Simulation summary

crystal	symmetry	case	theory	remark	volume [Å³/atom]
tetragonal GaInAsSb	P4mm, No. 99	-	optPBE-vdW	-	27.5
Hg2ZnSeTe2	Imm2	-1.2% uniaxial strain along [100]	r²SCAN	-	30.8
monoclinic Hf-Fe-Co-Pt compound Hf<sub>3</sub>FeCo<sub>2</sub>Pt<sub>6</sub>	C2/m, No. 12	-	HSE	doubtful	15.6
triclinic ZnMgSi<sub>2</sub>Sb<sub>3</sub>P	P1, No. 1	uniaxially strained by +0.8% along [001]	GGA-PBEsol	-	26.0